Simulation summary

Formula, Case, Theory, Remark, Result
Si(110) surface with its remaining dangling bonds terminated by H, "reaction Cl* + H* → HCl(g) (recombinative desorption) at two top atoms that surface each other across a trough (Si-Cl and Si-H), cell cross-section 1.25 nm² parallel to the surface", RPBE//r2SCAN+rVV10, r2SCAN+rVV10 missed its lab check on barriers, "activation energy barrier (Ea) 2.71 eV; activation energy of the reverse reaction starting from the adsorbed products 0.10 eV; maximum uphill energy along the full pathway through desorption, from any state to any later one 2.71 eV"
(101) surface of α-cristobalite SiO₂ with 4.9 Q³ silanols per nm², "reaction O-H* + SiMeCl3 → O-SiMeCl2* + HCl (first ligand exchange), calculated in a cell of 1.63 square nanometers", r2SCAN+rVV10, this method missed its lab check on barriers, "transition-state energy above the adsorbed reactants 0.83 eV; transition-state energy relative to the separated reactants 0.33 eV; Ea,rev (from adsorbed products) 1.25 eV; maximum rise in energy from any state to a later one on the full reaction and desorption profile 0.83 eV"